crystal & system & method & remark & energy difference between substitutional Ar and the most stable state of Ar there [eV] & energy of the Ar_Rh–v_Rh pair above the most favourable Ar configuration there [eV] \\
\hline
argon diffusion along the coincidence-site-lattice interface between rhodium (111) and titanium-terminated TiN(111) & matched at 16:13 surface cells, rotated by 13.9°, TiN strained by -0.4% and -0.4% & DFT-PBEsol & the same calculation in r2SCAN missed its lab check; an idealized interface & 0.00 & 0.50 \\